{"formula": "CH3NC(CH2)NCH3 adsorbed on Ru(10-11)", "xc": "rev-vdW-DF2", "smallest bond length between C of the adsorbate and Ru of the surface [Å]": 2.13, "smallest bond length between N of the adsorbate and Ru of the surface [Å]": 2.04, "C–C bond distance in the adsorbate [Å]": 1.44, "longest C–N bond in the adsorbed species [Å]": 1.48}